compound	symmetry	system	functional	remark	result
amorphous Ga-Zn oxide (Ga:Zn = 1:2)	-	O atom (bonded to 1 Ga and 3 Zn; 3.92 Å from the defect) at an O vacancy holding two H (charge +2; as one H on metal and a hydroxyl; the missing O was bonded to 1 Ga and 3 Zn; nearest metals Ga at 1.9 Å, Zn at 1.9 Å, Zn at 2.1 Å, Zn at 2.8 Å and Zn at 3.3 Å)	r2SCAN meta-GGA	not checked against measurements; a learned potential made the glass; without the cell's charged background, about 0.2 eV higher per unit of positive charge; with the core hole its sign may differ	initial-state O 1s binding-energy shift (relative to its element's mean in the defect-free film) 1.00 eV; initial-state O 1s binding-energy shift (relative to the same atom without the defect) -0.04 eV
monatomic F adsorbed on the NH2- and H-covered (10-10) face of GaN (one NH2 on every outermost Ga, one H on every outermost N)	-	1.01 adsorbates per nm²	HSE06-D3//r2SCAN+rVV10	not checked against measurements; at best metastable, as a reacted form is lower in r2SCAN+rVV10	adsorption energy (negative if bound) -2.13 eV; adsorption energy (against half a free F2 molecule) -1.35 eV
the gas-phase dissociative ionization e⁻ + RuCpH(CO)2 → RuCpH(CO) + CO⁺ + 2 e⁻	-	-	PBE0-D3(BJ)//ωB97X-D3(BJ)	not checked against measurements	thermochemical threshold energy at 0 K 16.59 eV
erbium-doped ZrO2 in the polar Pca2_1 phase, Er on 12.5% of cation sites with compensating V_O on 3.12% of O sites	-	no applied stress, one SQS realization with cell contents Zr28Er4O62	HSE06 hybrid DFT	not checked against measurements; a more distorted form of the stress-free polar phase is lower	lattice constant a 5.281 Å; lattice constant b 5.097 Å; lattice constant c 5.148 Å
Si in place of one Ir atom 0.6 Å below the Si-terminated IrSi(011) surface	-	axes b < a < c, Si relaxes off the site	RPBE on rescaled rev-vdW-DF2 geometries	the same calculation in rev-vdW-DF2 missed its lab check on pure metals; metastable, as the impurity lies lower away from the site	substitution energy (Si taken from solid Si, Ir returned to solid Ir) 0.87 eV
O-vacancy complex with 2 N in place of 2 neighboring O, near the interface between amorphous Al2O3 and the amorphous InGaZnO4 beneath it	-	within non-crystalline InGaZnO4, 0.2 Å from interface no. 1	HSE06 hybrid DFT	one site in one model; a lower structure may be missing; includes a wider rearrangement of the stack; an unsure charge correction; not checked against measurements	passivation reaction energy (negative if exothermic) exchanging atoms with N2 molecules and O2 molecules (Fermi level at mid-gap of amorphous InGaZnO4) 5.44 eV
bare α-Al2O3(0001)	-	ordered monolayer of the carboxylic acid C7H6O2 (R-COOH → RCOO* + H*, R = phenyl, H* on a surface anion), 5.11 molecules per nm², 2 per cell	optB88-vdW on rev-vdW-DF2 geometries	not checked against measurements	reaction energy per molecule (from the uncoated surface and the gas, negative if favourable) -2.73 eV
free-standing Hf0.5Zr0.5O2 slab (parent phase: polar orthorhombic Pca21, orientation: (111), cation layers: 6)	-	Ps along c, interleaved Hf and Zr atomic layers, H⁺(ads) on the negative surface and OH⁻(ads) on the positive, 1 each per 45 Å² cell	r2SCAN+rVV10	not checked against measurements	mean bond length in cation layer 1 (counted from the polarization's positive face) 2.141 Å; mean bond length in cation layer 2 (counted from the polarization's positive face) 2.139 Å; mean bond length in cation layer 3 (counted from the polarization's positive face) 2.141 Å; mean bond length in cation layer 4 (counted from the polarization's positive face) 2.139 Å; mean bond length in cation layer 5 (counted from the polarization's positive face) 2.139 Å; mean bond length in cation layer 6 (counted from the polarization's positive face) 2.119 Å
amorphous InGaZnO4	-	O atom (bonded to 2 In and 1 Ga; 3.35 Å from the defect) at an O vacancy holding one H (charge -1; as H on metal; the missing O was bonded to 2 In, 1 Ga and 1 Zn; nearest metals In at 2.1 Å, Ga at 2.1 Å, Zn at 2.2 Å, In at 2.3 Å and Zn at 3.3 Å)	r2SCAN meta-GGA	not checked against measurements; a learned potential made the glass; it may ionize in a larger cell; metals trap two of the electrons, and in HSE06 such forms are almost never as stable as charge +1; without the cell's charged background, about 0.2 eV higher per unit of positive charge; with the core hole its sign may differ	initial-state O 1s binding-energy shift (relative to its element's mean in the defect-free film) -0.20 eV; initial-state O 1s binding-energy shift (relative to the same atom without the defect) -0.03 eV
surface reaction SiCl3CH3_ads → CH3_ads + SiCl3_ads at the Ni/Si-terminated (111) surface of NiSi	-	-	optB88-vdW//rev-vdW-DF2	not checked against measurements	reaction energy (each species adsorbed separately) -1.16 eV
hydroxylated monoclinic ZrO2(-111) with 4.5×10¹⁴ cm⁻² bridging OH groups	-	reaction O-H* + AlMe2Cl → O-AlMeCl* + CH4 (first ligand exchange), periodic surface cell, 1.33 nm²	transition-state theory on r2SCAN+rVV10	this method missed its lab check on barriers; a lower path may exist	log10 of the rate constant of crossing the barrier in s⁻¹ (from the adsorbed state, 100 °C) 6.0; log10 of the rate constant of crossing the barrier in s⁻¹ (from the adsorbed state, 200 °C) 7.5; log10 of the rate constant of crossing the barrier in s⁻¹ (from the adsorbed state, 300 °C) 8.5; log10 of the rate constant of crossing the barrier in s⁻¹ (from the adsorbed state, 400 °C) 9.2
low-cristobalite SiO2(101) (single-silanol coverage: 4.9 nm⁻²)	-	band of the antisymmetric C-H stretch of CH3 bonded to N (the 2nd highest in wavenumber of 3 such; 4 modes per cell) at the reacting site after the step O-H* + Hf(NEtMe)4 → O-Hf(NEtMe)3* + HNEtMe, supercell cross-section 1.6 nm²	r2SCAN+rVV10	such values missed their lab check in r2SCAN+rVV10; the product may have lower forms	harmonic wavenumber of the band's lowest mode 2981 cm-1; harmonic wavenumber of the band's highest mode 3070 cm-1
AlN:La (8.33 cat%), layered hexagonal structure with the layers fixed flat	-	no applied stress, one SQS realization with cell contents Al44La4N48	HSE06 on r2SCAN+rVV10 geometries	not checked against measurements	highest filled level relative to the wurtzite phase's (aligned at the anions) 0.66 eV; lowest empty level relative to the wurtzite phase's (aligned at the anions) 0.05 eV
H2O on hydroxylated bixbyite Y2O3(111) with 3.1 bridging OH per nm²	-	coverage 0.52 per nm², reacted: split into OH (on Y) and H (on O), 1 O-H bond opened	r2SCAN+rVV10	not checked against measurements; other products may be lower	reactive adsorption energy from the gas (negative if exothermic) -1.14 eV
wurtzite AlN	P63mc	H on N's site, neutral, H relaxed off the site, like an interstitial beside a vacancy	HSE06 hybrid DFT	-	on-site force constant of H (softest direction) 3.6 eV/Å²; on-site force constant of H (intermediate direction) 4.3 eV/Å²; on-site force constant of H (stiffest direction) 17.5 eV/Å²
hydrogenated amorphous silicon-carbon alloy (a-SiC:H) with 42 at.% H (model composition Si40C44H60)	-	reaction Si-C + H2 → Si-H + H-C of one molecule with one Si-C bond, at a representative 1.88 Å Si–C bond, with the attacked Si coordinated by 4 C, and the leaving C by 2 H and 2 Si at 107°, 108° and 111° to that bond	rev-vdW-DF2 on r2SCAN+rVV10 geometries	barely checked against measurements; the glass is a bond-switching model; other bonds change too; probably about 0.2 eV too low, to judge by coupled cluster on molecules	transition-state energy (relative to the free gas and the empty glass) 2.70 eV; activation barrier (from the molecule's lowest state beside the bond) 2.81 eV